Q: What does PBEsol+U give for Pb$_2$SnTiO$_6$ in Fm-3m ((001) in-plane biaxial strain of -2.25%)?
A: The electron effective mass is 0.26 electron masses.